DFT results

Within r2SCAN with HSE06's shift, amorphous Ge16Te68Se16 (remark: a learned potential made the glass; this method failed a lab check: Tauc gap, between like materials) is found to have a calculated Tauc gap of 0.661 eV. Within r²SCAN, amorphous 86.9Al2O3·13.1HfO2 (remark: a learned potential made the glass) is found to have a static dielectric constant of 9.62. Within r2SCAN+rVV10, amorphous 83.2SnO2·11.6ZnO·5.3Al2O3 (remark: a learned potential made the glass) is found to have a density of 6.240 g/cm³, a Young's modulus of 131 GPa, a mean coordination of the cations of 5.61, a mean bond length of 2.042 Å and a formation energy of -1.85 eV/atom. Within r2SCAN with HSE06's shift, amorphous Al53Ba35Mg12 oxide (remark: a learned potential made the glass) is found to have a calculated Tauc gap of 4.99 eV and a refractive index at 633 nm of 1.713. a-Si12As29Se36S23 was studied in r2SCAN+rVV10 (remark: a learned potential made the glass), where its density equals 3.452 g/cm³, its Young's modulus equals 13.6 GPa, its mean coordination equals 2.53, its mean bond length equals 2.324 Å and its formation energy equals -0.218 eV/atom. amorphous 87.6HfO2·12.4Al2O3 was studied in r2SCAN with HSE06's shift (remark: a learned potential made the glass), where its calculated Tauc gap equals 5.49 eV and its refractive index at 633 nm equals 2.030. a-Ag20Si22Te58 was studied in r²SCAN (remark: a learned potential made the glass), where its static dielectric constant equals 23.8. Within r²SCAN, amorphous 64.7SnO2·15.6In2O3·13.9SiO2·5.8HfO2 (remark: a learned potential made the glass) is found to have a static dielectric constant of 14.7. Within r²SCAN, a-(TiO2)0.43(ZrO2)0.29(HfO2)0.28 (remark: a learned potential made the glass) is found to have a static dielectric constant of 23.2. Within r2SCAN+rVV10, amorphous Hf73Zr16Ba11 oxide (remark: a learned potential made the glass) is found to have a density of 8.351 g/cm³, a Young's modulus of 133 GPa, a mean coordination of the cations of 6.66, a mean bond length of 2.219 Å and a formation energy of -3.69 eV/atom. amorphous Al34Hf34Ta32 oxide was studied in r²SCAN (remark: a learned potential made the glass), where its static dielectric constant equals 14.1. amorphous 52.6SiO2·32.6CaO·5.3Na2O·9.5MgO was studied in r2SCAN+rVV10 (remark: a learned potential made the glass), where its density equals 2.735 g/cm³, its Young's modulus equals 73.6 GPa, its mean coordination of the cations equals 4.91, its mean bond length equals 2.050 Å and its formation energy equals -3.09 eV/atom. amorphous Si67Ta33 oxide was studied in HSE06 (remark: a learned potential made the glass), where its calculated gap with tail states equals 5.29 eV. a-Ge50Se30S20 (at.%) was studied in r2SCAN with HSE06's shift (remark: a learned potential made the glass; this method failed a lab check: Tauc gap, between like materials), where its calculated Tauc gap equals 0.936 eV. Within r2SCAN+rVV10, a-B49C16H35 (at.%, 1.580 g/cm3) (remark: a learned potential made the glass) is found to have a Young's modulus of 96.1 GPa, a mean coordination of 5.21, a mean bond length of 1.732 Å, a formation energy of 0.0698 eV/atom and a pressure of 1.1 GPa. amorphous 41.9In2O3·13.2Ga2O3·26.4ZnO·18.6SnO2 was studied in r2SCAN with HSE06's shift (remark: a learned potential made the glass), where its refractive index at 633 nm equals 2.087. amorphous B43Si30H27 at 1.561 g/cm³ was studied in r2SCAN+rVV10 (remark: a learned potential made the glass), where its Young's modulus equals 54.7 GPa, its mean coordination equals 5.16, its mean bond length equals 1.977 Å, its formation energy equals 0.124 eV/atom and its pressure equals -1.6 GPa. Within r2SCAN+rVV10, amorphous 80SiO2·6.7Na2O·8.9MgO·4.4P2O5 (remark: a learned potential made the glass) is found to have a density of 2.325 g/cm³, a Young's modulus of 55.3 GPa, a mean coordination of the cations of 4.16, a mean bond length of 1.775 Å and a formation energy of -2.86 eV/atom. amorphous 52.7Al2O3·26ZrO2·21.4HfO2 was studied in r2SCAN+rVV10 (remark: a learned potential made the glass), where its density equals 4.728 g/cm³, its Young's modulus equals 161 GPa, its mean coordination of the cations equals 5.20, its mean bond length equals 1.929 Å and its formation energy equals -3.38 eV/atom. amorphous 60.6MgO·21.2Y2O3·18.2HfO2 was studied in r2SCAN+rVV10 (remark: a learned potential made the glass), where its density equals 5.136 g/cm³, its Young's modulus equals 123 GPa, its mean coordination of the cations equals 5.45, its mean bond length equals 2.139 Å and its formation energy equals -3.37 eV/atom. Within r2SCAN with HSE06's shift, a-Al0.57Zr0.22Hf0.21O0.986N0.486 (remark: a learned potential made the glass) is found to have a calculated Tauc gap of 3.89 eV and a refractive index at 633 nm of 2.102. Within r²SCAN, amorphous Zn78Mg22 oxide (remark: a learned potential made the glass) is found to have a static dielectric constant of 11.2. Within r²SCAN, amorphous La60Hf23Sc17 oxynitride with 34% N (remark: a learned potential made the glass) is found to have a static dielectric constant of 26.3. a-Si0.72B0.28O1.009N0.567 was studied in r2SCAN+rVV10 (remark: a learned potential made the glass), where its density equals 2.432 g/cm³, its Young's modulus equals 111 GPa, its mean coordination of the cations equals 3.70, its mean bond length equals 1.616 Å and its formation energy equals -2.10 eV/atom. Within HSE06, a-Ge5Si16Te79 (remark: a learned potential made the glass) is found to have a calculated gap without tail states of 1.48 eV. Within r²SCAN, amorphous Fe65Hf20Co9Si6 (remark: a learned potential made the glass) is found to have a density of 9.603 g/cm³, a mean coordination of 12.4, a mean bond length of 2.684 Å and a formation energy of -0.0418 eV/atom. a-Fe56Si16B12P16 was studied in r²SCAN (remark: a learned potential made the glass), where its density equals 6.284 g/cm³, its mean coordination equals 10.8, its mean bond length equals 2.452 Å and its formation energy equals -0.0653 eV/atom. Within a learned potential, a-As26Se55.5S18.5 is found to have a density of 3.836 g/cm³, a number density of 33.37 atoms/nm³ and a mean coordination of 2.262. amorphous 52.2B2O3·21.7Li2O·26.1SiO2 was studied in r2SCAN with HSE06's shift (remark: a learned potential made the glass), where its calculated Tauc gap equals 7.51 eV and its refractive index at 633 nm equals 1.512. a-Ge44Te22Se34 was studied in r²SCAN (remark: a learned potential made the glass), where its static dielectric constant equals 21.0. amorphous Hf60Zr28Ti12 oxide was studied in r2SCAN+rVV10 (remark: a learned potential made the glass), where its density equals 7.752 g/cm³, its Young's modulus equals 148 GPa, its mean coordination of the cations equals 6.49, its mean bond length equals 2.101 Å and its formation energy equals -3.66 eV/atom. Within r²SCAN, a-Si40B14N39O7 (2.405 g/cm3) (remark: a learned potential made the glass) is found to have a static dielectric constant of 8.91.